First-principles data

With HSE06, we obtain for Si_In in ZnInGaO4 (R3m) a d_min(Si–O), q = +1 of 1.86 Å and a Si displacement from the ideal lattice site, charge state +1 of 0.01 Å. Calculations on the etch step (*O)SiF3 + FNO(g) → *ONO + SiF4(g) (FNO breaking the last Si-O back bond; once the site has reacted with 2 HF) on amorphous SiO2 with 4.1 OH per nm² (at the Si that starts bonded to F at 1.56, F at 1.57, F at 1.57 and O at 1.60 Å, whose 1.60 Å bond breaks, 1.45 nm² cell) with r²SCAN+rVV10 (remark: one patch of a glass that a learned potential made; one site of one small amorphous model; the surface is metastable, as it has a lower form) yield an energy of the highest occupied state of the initial slab, referenced to vacuum of -8.19 eV, a slab LUMO energy vs. vacuum before the reaction step of -1.76 eV, a highest occupied eigenvalue of the reacted slab, referenced to the vacuum level, with no gas-phase products present of -7.75 eV and a vacuum-referenced energy of the slab's lowest unoccupied state after reaction and desorption of any volatile product of -4.23 eV.